Calculated properties

formula, space group, case, functional, remark, result
orthorhombic Cd1 Hg2 Te3(110) surface, "F222, #22", 9.0 Å film, LDA, -, density of states within about 0.2 eV of the Fermi level 0.210 states/eV per atom
trigonal Mg1 Se1 Te5 Zn5, "P3m1, #156", "neutral Mg_i, 36-atom cell", GGA-PBEsol, -, largest shift of a host atom 0.795 Å
tetragonal Nb2 Ru5 Ti3(110) surface, "P4/mmm, #123", 4.3 Å film, LDA, doubtful, density of states within about 0.2 eV of the Fermi level 0.657 states/eV per atom
trigonal Al2 Fe1 La3 O9, "P-3m1, #164", "neutral V_La (site 2 of 2), 45-atom cell, from the pure elements", GGA-PBEsol, doubtful, defect formation energy 6.65 eV
rhombohedral Au1 Ni2 Sn4, "R-3m, #166", "As_Au, 1 in 4", GGA-PBEsol, -, density of states within about 0.4 eV of the Fermi level 0.389 states/eV per atom
Na2PdS2, Cmc21, "O substituting for S (5-fold site), 1 in 20", HSE, -, lattice constant a 3.514 Å; lattice constant b 10.36 Å; lattice constant c 10.88 Å; mean distance from the doped site to its 2 nearest neighbours 2.105 Å; change in volume per atom -1.433 %
orthorhombic Ca3 N3 Nb1, "Cmcm, #63", "neutral V_Ca (4-fold site), 28-atom cell, from the pure elements", r²SCAN, -, defect formation energy 4.30 eV
tetragonal Ag2 Ba1 Ga1 Ge1, "P4/nmm, #129", -, HSE, -, density of states within about 0.4 eV of the Fermi level 0.454 states/eV per atom
Lu1 O4 Y1, -, "(010) thin film, about 7 Å thick (on the ordered crystal's own axes), with Dy for the outermost Lu", HSE, -, computed band gap 4.00 eV
Ta2Mn, I4/mmm, "(001) surface, 9.7 Å film", HSE03, -, density of states within about 0.2 eV of the Fermi level 0.684 states/eV per atom
orthorhombic ordered Ta0.5Nb0.5W7, "Cmmm, #65", -, r²SCAN, -, density of states within about 0.4 eV of the Fermi level 0.375 states/eV per atom
monoclinic ordered Si0.125Ge0.875, "Cm, #8", -, r²SCAN, -, energy of mixing from Si and Ge in the P63/mmc structure 5.688 meV/atom
rhombohedral In1 Pd4 Sc2 Y1, "R-3m, #166", -, MS-PBEl, -, density of states within about 0.4 eV of the Fermi level 0.565 states/eV per atom
cubic H6 Os1 Sr2(110) surface, "Fm-3m, #225", 10.7 Å film, r2SCAN+SOC, -, computed smallest direct gap 1.874 eV
tetragonal Mg2 Pt1 Si1 Sr1(100) surface, "I4mm, #107", 6.6 Å film, SCAN+rVV10, -, density of states within about 0.2 eV of the Fermi level 0.596 states/eV per atom
hexagonal Ir1 Rh2 Zn3 Zr3(10-10) surface, "P-62m, #189", 18.8 Å film, GGA-PBEsol, -, density of states within about 0.2 eV of the Fermi level 0.724 states/eV per atom